First-principles data

[mBEEF] orthorhombic Al2 Ga1 N4 Sc1 (Pmm2), (001)-plane biaxial strain: -1%: energy relative to the unstrained cell = 1.907 meV/atom, mean in-plane stress, positive in tension = -2.389 GPa
[DFT (PBEsol)] tetragonal scheelite LuNbO4, (001)-plane biaxial strain: +1%: energy relative to the unstrained cell = 2.599 meV/atom, mean in-plane stress, positive in tension = 3.495 GPa